DFT results

With r²SCAN+U, we obtain for orthorhombic MnGeO₄ (space group #31) a largest atomic magnetic moment of 2.55 μ_B, a saturation magnetization of 0.00 T and a lowest energy among non-FM spin configurations, referenced to FM of -15 meV per magnetic atom.
With r2SCAN, we obtain for LaBiO2 (space group Cccm) a formation enthalpy of -2.5 eV per atom.
With r²SCAN+rVV10, we obtain for orthorhombic Na₂TiO₂S (space group #63) a formation enthalpy of -2.3 eV per atom.
With r²SCAN+rVV10, we obtain for monoclinic Sb₃Te₅ (space group #11) a magnetic moment of 0.0 μB per atom.
Calculations on orthorhombic BiGaO₃ (space group #57) with r²SCAN+U+rVV10 yield an atomic volume of 14 Å³/atom.
With r²SCAN+U, we obtain for rhombohedral NiGeO₃ (space group #148) a bulk modulus K of 216 GPa.
Calculations on the (0001) surface of Al3BC3 (space group P63/mmc) with r2SCAN (remark: may be polar) yield a surface energy of 2.1 J/m^2.
With r²SCAN+U, we obtain for rhombohedral MgNiFeRuO₆ (space group #146) a theoretical minimum direct band gap of 1.49 eV.
With r2SCAN, we obtain for tetragonal Mo₂PdCu (space group #129) a magnetic moment of 0.0 μB per atom.
Calculations on monoclinic NiB₈ (space group #12) with r2SCAN yield a formation enthalpy of 0.0 eV per atom.
With r2SCAN, we obtain for orthorhombic Ti₂NiB₃ (space group #47) an E_hull (compound itself excluded from the hull) of 26 meV atom⁻¹, a cohesive energy of 6.35 eV per atom and a DOS at the Fermi level of 0.31 per eV per atom.
Calculations on rhombohedral Mn₂CuBe₇Al₂ (space group #166) with r2SCAN yield a shear modulus of 117 GPa and a modulus of elasticity in tension of 264 GPa.